Calculated properties

Sr2ErPt4Si3 (space group No. 115); MACE-MPA-0 (machine-learned potential); cell volume per atom 20.3 Å³/atom
Ga5B3N7P (space group No. 156); r2SCAN+rVV10; cell volume per atom 10.4 Å³/atom
CrCoPd6 (space group P4/mmm); PET-OMat-S (machine-learned potential) (remark: not the ground state); cell volume per atom 14.5 Å³/atom
Cd5HgS3Te3 (space group Cm), +0.8% biaxial strain in the (001) plane; PET-MAD-S 1.6 (machine-learned potential); cell volume per atom 30.3 Å³/atom
PbCd2ZnSe4 (space group No. 1), Cm order with 46% unlike pairs; hybrid DFT (HSE06); cell volume per atom 29.2 Å³/atom
SnBiTe3 (space group R-3); PBEsol+D3(BJ); cell volume per atom 32.1 Å³/atom
BaZrSe3 (space group No. 140); r2SCAN0; cell volume per atom 28.1 Å³/atom
Ba2Mg2Sb3 (space group No. 12); PET-OMat-S (machine-learned potential); cell volume per atom 35.1 Å³/atom
CsYO2 (space group P63/mmc), at 10 GPa; PET-MAD-S 1.6 (machine-learned potential); cell volume per atom 16.7 Å³/atom
Zn3HgSe4 (space group No. 25), Pm order; DFT (PBEsol); cell volume per atom 23.9 Å³/atom
La8P3NS3 (space group No. 166), -2% biaxial strain in the (10-10) plane; PET-OMat-S (machine-learned potential); cell volume per atom 26.6 Å³/atom
Ta2W9Mo (space group No. 164); EAM (force field); cell volume per atom 16.1 Å³/atom